a bilayer of α-In2Se3-type In2S3 (fourfold side up) on α-In2Se3-type In2S3 (fourfold side down) sliding from AbBcA BcAaB to AbBcA CaBbC stacking (sites lettered from the bottom, anions in capitals) was studied in rev-vdW-DF2 (remark: not checked against measurements), where its peak interlayer shear stress (out of AbBcA BcAaB stacking) equals 416 MPa. Within RPBE//rev-vdW-DF2, SiICH3(a) → SiCH3(a) + I(a) on Ti5Si3(0001)-Si/Ti (remark: not checked against measurements; the program warned about an electronic state) is found to have a reaction energy at infinite separation of the adsorbed species of -0.96 eV. a Si vacancy near the interface of Si3N4 on Si(001) (3.8 Å into the Si from interface 1, at a site bonded to 4 Si, Fermi level at the VBM of Si, against Si) was studied in HSE06 (remark: one site in one model; the defect moves or rebonds away from this site; includes a wider rearrangement of the stack; the carrier is trapped on other atoms nearby; not converged with the cell's size; not checked against measurements), where its defect formation energy E_f for q = 0 equals 2.99 eV. Within DD-RSH-CAM, an As(i) center in stibnite antimony trisulfide (Pnma, No. 62) (remark: a lower state may be missing; a charge may not be stable; this method missed its lab check) is found to have a maximum stable charge state of 5 e. Within r²SCAN, an O atom (bonded to 3 In and 1 Ga at 2.13 to 2.28 Å) in a-InGaO (In:Ga = 2:1) (defect-free, quenched sample 6) (remark: such values missed their lab check; a learned potential made the glass) is found to have a ¹⁷O quadrupolar coupling constant C_Q of 1.65 MHz and an electric field gradient asymmetry parameter of 0.58. Within r²SCAN+rVV10, zincblende ZnS with 4.17% Cd cation substitution (stress-free, one quasi-random Zn46Cd2S48 cell) (remark: not checked against measurements) is found to have a ΔE relative to wurtzite of -5.4 meV per formula unit. The reaction Ni(CH3COO)* + CH3COOH(g) → Ni(CH3COO)2* + 0.5 H2(g) at the added Ni atom (originally bonded to 3 Ni) on Ni(111) (one adatom) (1.30 nm² cell) was studied in r²SCAN+rVV10 (remark: not checked against measurements), where its reaction energy of ligand uptake equals -1.45 eV. An O atom (neighbours Zn at 1.84 Å (which has 4 O), Ga at 1.87 Å (4 O), In at 2.16 Å (6 O); 2.16 Å from the defect) at an O vacancy (charge +2; the missing O was bonded to 1 In, 1 Ga and 1 Zn; nearest metals In at 2.1 Å, Ga at 2.1 Å, Zn at 2.4 Å, In at 3.2 Å and Ga at 3.3 Å) in amorphous 3:1:1 indium-gallium-zinc oxide was studied in LAK on r²SCAN geometries (remark: such values missed their lab check; a learned potential made the glass), where its ¹⁷O quadrupolar coupling constant C_Q equals 3.78 MHz and its electric field gradient asymmetry parameter equals 0.74. Within B2GP-PLYP-D3(BJ)//ωB97X-D3(BJ), the gas-phase ion-pair formation e⁻ + HfCl3(hmds) → HfCl3⁻ + hmds⁺ (rearranged) + e⁻ (hmds: bis(trimethylsilyl)amido) (remark: not checked against measurements) is found to have a minimum energy thermochemically required for the reaction at 0 K of 9.50 eV. Within PBEsol at r²SCAN's lattice, a nearest-neighbor P(Si)–Sc(Si) pair in 4H-silicon carbide (P6_3mc, No. 186) (4H polytype, charge +1, C1 symmetry, local vibrational mode: the only one, mostly of atoms other than the defect's P, in a phonon gap) (remark: its lab check passed, but had no case like this) is found to have a harmonic vibrational frequency of 656 cm⁻¹. Within HSE06 on r²SCAN geometries, a Ga atom (bonded to 5 O; 2.56 Å from the defect) at an O vacancy holding two H (charge +2; as one H on metal and a hydroxyl; the missing O was bonded to 2 In and 1 Ga; nearest metals Ga at 1.9 Å, In at 2.7 Å, Ga at 3.0 Å, Ga at 3.2 Å and In at 3.4 Å) in a-InGaO (In:Ga = 1:2) (remark: such values missed their lab check; a learned potential made the glass) is found to have a quadrupole interaction constant C_Q of the ⁷¹Ga nucleus of -11.7 MHz. An Ag(In) center in bixbyite indium oxide (on the In site with 6 O neighbours at a mean 2.19 Å, net spin 0 μB at charge 0 and 1 μB at charge -1) was studied in r²SCAN (remark: the host also self-traps holes; such barriers missed their lab check, and real ones can be far lower), where its classical hole trapping barrier from configuration-coordinate potential energy curves, defect charge -1 before capture equals 0.22 eV and its Marcus barrier height for hole trapping at the defect with charge -1 equals 0.12 eV.